DFT results

AM05 gives the (111) face of L12 Ni3Pd (film 6.3 angstroms in thickness) a net magnetic moment μ of 0.64 μ_B/atom. GGA-PBE predicts that the (11-20) face of CrAgS2 (#160) (film 3.5 angstroms in thickness) has a net magnetic moment μ of 0.75 μ_B/atom. PBEsol+U gives the (0001) face of 1T-MnLi2O2 (film 5.2 angstroms in thickness) a net magnetic moment μ of 1.00 μ_B/atom. GGA-PBE gives PtRuO4 (#65) a net magnetic moment μ of 0.09 μ_B/atom.